Computed values

Compound	Symmetry	System	Theory	Remark	Onset of the high-absorption region (α ≥ 10/μm) [eV]
Lu2O3	Cmcm	-3% biaxial strain in the (010) plane	TASK	doubtful	5.185